formula & symmetry & system & method & remark & result \\
\hline
α-CdSO4 & Pmn21 & at 2 GPa & DFT (PBEsol) & - & shear modulus (VRH average) 29.24 GPa; E$_{Hill}$ 78.09 GPa; Poisson's ratio from the Hill-averaged bulk and shear moduli 0.335; polycrystalline longitudinal elastic wave velocity v$_l$ 4.937 km/s; v$_t$ (polycrystal) 2.457 km/s \\
iron nickel telluride (FeNi$_2$Te$_4$) & C2/m & +3% biaxial strain in the (001) plane & HSE06 hybrid DFT & - & density of electronic states g(E) within roughly 0.2 eV on either side of the Fermi level 0.354 states/eV per atom; E$_{strain}$ 15.16 meV atom⁻¹; ⟨σ$_∥$⟩ (tension positive) 3.815 GPa \\
TiGaN2 & R3m & - & r2SCAN meta-GGA & - & softest optical mode frequency at q = 0 (negative if unstable) 95.45 cm-1 \\
Sr$_2$Mg$_2$Zn$_2$Si$_3$Ge & C2 & - & PET-MAD-S 1.6 (machine-learned potential) & - & softest optical mode frequency at q = 0 (negative if unstable) 88.37 cm-1 \\
Ba$_4$GeP & P4/mmm & - & SCAN & - & calculated band gap 0.0 eV \\
LaLuAg$_2$Cu$_2$Zn$_6$ & Imm2 & -0.8% biaxial strain in the (010) plane & DFT (PBEsol) & - & softest optical mode frequency at q = 0 (negative if unstable) 55.15 cm-1 \\
ZnAg6Al & P-6m2 & on the lattice of MgAg6Al & r2SCAN meta-GGA & - & phonon-limited in-plane resistivity ρ$_{ab}$ at 300 K 9.430 μΩ-cm; 300 K lattice-scattering resistivity along c 6.409 μΩ-cm; EPC constant λ 0.374; electron mean free path λ (300 K) 14.64 nm \\
LaAgSi & I-4m2 & - & vdW-DF2 & - & volume 26 Å³ per atom \\
SnGeSeTe & P2$_1$/m & +2% uniaxial strain along [010], other dimensions held & DD-PBE0 & doubtful: the step to a band edge, which was taken from another method's bands, may not hold here & calculated band gap 0.7 eV \\
Ti$_6$GeSi$_2$ & P-62m & - & HSE06 hybrid DFT & - & calculated band gap 0.0 eV \\
KNaMgZnP2 & Pmm2 & - & DFT (PBEsol) & doubtful & total (electronic + ionic) dielectric constant 16 \\
barium calcium silver arsenide (BaCaAg$_2$As$_2$) & P-3m1 & -1% biaxial strain in the (11-20) plane & r2SCAN meta-GGA & without LO-TO splitting & highest Γ-point phonon frequency 203 cm-1 \\